Simulation summary

* β-Si3N4, Pb-for-Si substitution (Pb_Si), charge state 0: r²SCAN avg. Bader charge (3 N sites, 2.0 Å from defect center) -1.98 e, QTAIM charge of a single N atom 2.1 Å away from the defect centre -2.04 e, QTAIM charge of a single N atom 2.9 Å away from the defect centre -2.31 e, avg. Bader charge (2 Si sites, 3.0 Å from defect center) 3.09 e, avg. Bader charge (3 Si sites, 3.1 Å from defect center) 3.09 e, avg. Bader charge (3 Si sites, 3.2 Å from defect center) 3.09 e